First-principles data

crystal  system  functional  remark  Ga 2p core-level shift (CLS) from the mean Ga binding energy in the pristine film [eV]
non-crystalline InGaZnO4 formed by cooling at 270 kelvin per picosecond  Ga atom (with a share of the trapped electrons; neighbours O at 1.89, 1.93 and 1.98 Å; nearest metal Zn at 2.56 Å; 1.68 Å from the defect) at an O vacancy (charge 0; the missing O was bonded to 1 In, 1 Ga and 2 Zn; nearest metals Zn at 1.7 Å, Zn at 1.7 Å, Ga at 1.7 Å, In at 2.4 Å and In at 3.4 Å)  LAK ΔSCF on r2SCAN geometries  not checked against measurements; a learned potential made the glass; includes a lasting rearrangement of the glass  -0.56